Simulation summary

We ran r2SCAN meta-GGA on the Be–In complex ($\mathrm{Be_{i}}$–$\mathrm{In_{Ga}}$) in hexagonal GaN (q = +2, point group Cs) and found that its mean Be–N distance (defect Be to 3 N neighbours) is 1.659 Å and its total magnetic moment (spin contribution) is 0 μ_B.